Simulation summary

cubic TiN [Fm$\bar{3}$m, no. 225], (223) face, Ti-terminated (111) terraces with unreconstructed steps, PBEsol-preferred edge termination at μ halfway between the pure-element limits, least-coordinated atom N with 3 neighbours, N-rich by 1.3 atoms per period relative to bulk plus terraces | r²SCAN+rVV10 on rescaled PBEsol geometries (remark: not checked against measurements; run without spin, though a magnetic state lies lower) | work function 4.47 eV [expt.: TiN (Fm-3m): work function 3.75 eV]
tetragonal MoSi$_{2}$ [I4/mmm, no. 139], cleavage along a (001) plane doped with V at Mo sites, C11b structure with 2.44 V atoms per nm² (equivalently 1 per 4 2D primitive cells), neutral cell, separation between planes 1.33 Å apart, both faces terminated by Si, relaxed fracture surface with V on it | r²SCAN | work function (of the face with V) 4.53 eV